h-BN-like Al₀.₆₇Sc₀.₃₃N with 18.8% Si and 6.25% compensating vacancies on the cation sublattice, constrained to be planar, fully relaxed, single Al₂₀Sc₁₆Si₉N₄₈ SQS by HSE06 on r2SCAN+rVV10 geometries (remark: not checked against measurements) => energy relative to the wurtzite phase 112.3 meV per formula unit
gaseous AsMe2⁺, cation of: dimethylarsenic by ωB97M-V//ωB97X-D3(BJ) => ground-state spin multiplicity 1
rupture of the Si–N linkage upon HF₂⁻ attack on SiH(OH)₂–NHSiH₃ (a molecular model of silicon nitride) in aqueous media, 3 additional explicit water molecules, 1 M etchant, associative pathway, not the lowest path found by ωB97M-V/C-PCM//B3LYP-D4 (remark: this method missed its lab check; ωB97M-V's Si-N barriers are far below those from measured etch rates) => Gibbs energy barrier at 25 °C (largest rise from the reactants or any minimum reached first) 70.7 kJ/mol
amorphous HfO₂ with 6.7 OH/nm², inhibitor layer of HCOOH (bound by HCOOH + OH* → CHO2* + H2O), 1.19 nm² of surface per supercell by ωB97M-V//r2SCAN+rVV10 (remark: r2SCAN+rVV10 missed its lab check on layers' densities and losses; one patch of a glass that a learned potential made) => reaction energy per added molecule (from 5 to 5.9 per nm²) -0.08 eV, reaction energy per added molecule (from 5.9 to 6.7 per nm²) 0.13 eV
aqueous [CrF4(H2O)2]⁻, octahedral, quartet by B3LYP-D4/C-PCM with no outer waters => highest harmonic wavenumber 3818 cm-1
interstitial Li in amorphous In₂O₃, in charge state +1, E_F = (E_VBM + E_CBM)/2, averaged over the most favourable site per cell by r2SCAN+rVV10 on r2SCAN geometries (remark: not checked against measurements; a learned potential made the glass) => solution energy (against bulk Li) -3.54 eV, solution energy (against a free Li atom) -5.16 eV
bcc Mo(110) / 7.5 C atoms per nm² / CsCl-type NiAl(110) junction, written bottom/top, 9:6 surface unit cells matched, mismatch strain up to 2.5%, each crystal twisted by 16° from the previous one (close-packed rows) by RPBE (remark: the same calculation in r2SCAN missed its lab check; an idealized interface) => work of separation (at the weakest cut) 2.65 J/m²
clean W(110), C atom (bonded to 2 H and 2 C) of intact adsorbed (2,4-dimethylpentadienyl)(ethylcyclopentadienyl)ruthenium, adsorbed at a surface density of 0.88 × 10¹⁴ per cm² by r2SCAN on r2SCAN+rVV10 geometries (remark: partly dissociated, with a bond stretched by over 18%) => Bader charge of C (ground state) 0.12 e, Bader charge of C (with the core hole, counting its charge) -1.08 e, adsorbate's gain of Bader electrons with the core hole (which overstates the charge transfer) 0.67